## Gd7InMo12O48 in Cm
HSE06 results
computed E_gap with SO coupling: 5.02 eV

## Hf2N in P4_2/mnm
the RPA on the rivals' mixture (on r2SCAN's orbitals) results
RPA energy with respect to decomposition products: 39 meV per atom

## Fe6Si2B in P-62m
r²SCAN results
magnetic moment per atom: 1.5 μ_B/atom

## 4H-SnS2 in P63mc, Co on Sn's site
the study of a defect (r2SCAN+rVV10, along one configuration coordinate) results
defect Huang-Rhys factor S: 107.9

## Fe6GaAl5(132) slab in Cmmm, slab: large
RPBE results
H adsorption energy (RPBE): -0.427 eV

## ScPd2Sn2(001) slab in Pmmn
r²SCAN results
E_surf: 1.1 J/m²

## Ag4Bi2O5 in Pnna
HSE06 results
computed direct gap Eg^dir: 3.01 eV
computed E_gap with SO coupling: 2.86 eV
D_calc: 8.03 g/cm^3
decomposition energy ΔEd (compound minus competing phases): 10 meV per atom

## Ba2RuO3 in Immm
r²SCAN results
magnetic moment per atom: 0.0 μ_B/atom

## MnPt(101) slab in P4/mmm
RPBE results
H adsorption energy (RPBE): -0.40 eV
E_ads of CH3 (RPBE): 0.82 eV
H adsorption energy minus CH3 adsorption energy (RPBE): -1.22 eV

## Cd2SeS in P3m1
a search for surface states (r2SCAN+rVV10) results
remark: may differ on a face or cut of like energy
computed energy depth to which empty surface states extend into the bandgap: 0.00 eV
computed extent of occupied surface states into the band gap: 0.13 eV
computed total in-gap energy width of surface states: 0.13 eV

## LaNb3O9 in C2/m, interstitial F
r2SCAN, against HSE06's band edges results
donor ionisation energy (EC − ED): 2.71 eV
depth of the deepest CTL from the closest band edge: 1.23 eV
acceptor ionization energy: 1.23 eV

## CePt3B(111) slab in P4mm
r²SCAN results
E_surf: 1.3 J/m²

## AgZnGaSe3 in Cm
QSGW with the vertex results
bandgap Eg (QSGW + vertex): 1.57 eV
vertex-corrected QSGW direct band gap: 1.61 eV

## MgSeO4 in Cmcm
r2SCAN+rVV10 results
heat of formation: -1.6 eV/atom
experiment: MgSeO4 (phase not stated): formation enthalpy -968.51 kJ/mol (298 K)

## ZnInGaO4 in R3m
an optimally tuned hybrid with spin-orbit coupling results
computed bandgap energy: 3.7 eV
experiment: ZnInGaO4 (R-3m): band gap 3.5 eV (single crystal)

## NaHoHf2O6 in Imm2
HSE06 results
remark: 4f levels left out
computed bandgap energy: 6.0 eV

## Cu2Ga2SeS3 in C2
r2SCAN+rVV10 results
magnetic moment per atom: 0.0 μ_B/atom

## Sc3HfO6 in P2_1/m
r²SCAN results
modulus of elasticity in shear: 94 GPa
Young's modulus: 244 GPa

## TmMnO3 in P6_3cm
r²SCAN results
modulus of elasticity in shear: 82 GPa
Young's modulus: 213 GPa

## Cu2CdSnTe2S2 in Fmm2
derived from HSE06, and from the study of doping limits (r2SCAN+rVV10, against HSE06's band edges) results
energy difference between the n-type and p-type doping limits: 0.51 eV

## ZrIrSn in P-62m
r²SCAN results
computed bandgap energy: 0.0 eV

## Mg2V2O7 in C2/c
r²SCAN results
D_calc: 2.98 g/cm^3
decomposition energy ΔEd (compound minus competing phases): 9 meV per atom
cohesive energy: 5.74 eV/atom
experiment: Mg2V2O7 (triclinic, P-1): density 3.1 g/cm³ (observed density)

## Cs2NaVO4(10-1) slab in P2_1/m
r2SCAN+rVV10 results
electron affinity at the semilocal level: 0.03 eV
semilocal ionization energy: 4.40 eV

## Sc3Se2S2 in C2/m
r2SCAN+rVV10 results
volume per atom: 21 Å3/atom